Simulation summary

triclinic PbC2NH8I2Br [P1, No. 1]
functional: HSE06 with spin-orbit coupling
coefficient of the k-linear term in the conduction-band-edge spin splitting calculated with HSE06: 2.32 eV Å
overall proportion of CBM spin polarization along one axis from HSE06: 52 %
HSE06 lowest direct band gap minus fundamental band gap, both including spin–orbit coupling: 0.01 eV
HSE06-calculated overall uniaxial share of spin polarisation at the valence band edge: 81 %
valley splitting at the valence band maximum (HSE06): 0.000 meV
Rashba contribution to the spin texture at the conduction band edge (HSE06): 47 %

rhombohedral Cs2SnSbF [R3m, No. 160]
functional: HSE06 with spin-orbit coupling
coefficient of the k-linear term in the conduction-band-edge spin splitting calculated with HSE06: 0.09 eV Å
overall proportion of CBM spin polarization along one axis from HSE06: 50 %
HSE06 lowest direct band gap minus fundamental band gap, both including spin–orbit coupling: 0.01 eV
HSE06-calculated overall uniaxial share of spin polarisation at the valence band edge: 50 %
valley splitting at the valence band maximum (HSE06): 0.000 meV
Rashba contribution to the spin texture at the conduction band edge (HSE06): 100 %

tetragonal Al2GeTe [I-42d, No. 122]
functional: HSE06 with spin-orbit coupling
coefficient of the k-linear term in the conduction-band-edge spin splitting calculated with HSE06: 0.01 eV Å
Rashba contribution to the spin texture at the conduction band edge (HSE06): 0.00 %
valley splitting at the valence band maximum (HSE06): 0.000 meV
HSE06 lowest direct band gap minus fundamental band gap, both including spin–orbit coupling: 0.00 eV

rhombohedral BiCO3 [R3m, No. 160]
functional: HSE06 with spin-orbit coupling
coefficient of the k-linear term in the conduction-band-edge spin splitting calculated with HSE06: 0.71 eV Å
overall proportion of CBM spin polarization along one axis from HSE06: 54 %
HSE06 lowest direct band gap minus fundamental band gap, both including spin–orbit coupling: 0.02 eV
HSE06-calculated overall uniaxial share of spin polarisation at the valence band edge: 50 %
valley splitting at the valence band maximum (HSE06): 0.000 meV
Rashba contribution to the spin texture at the conduction band edge (HSE06): 83 %